{"compound": "HfGeTe", "space_group": "P4/nmm", "system": "non-spin-polarized", "experiment": "HfGeTe (tetragonal, P4/nmm): density = 9.88 g/cm³ (X-ray density)", "method": "r2SCAN+rVV10", "ρ [g/cm3]": 9.17, "atomization energy per atom [eV per atom]": 5.20, "electronic DOS g(EF) [per eV per atom]": 0.191}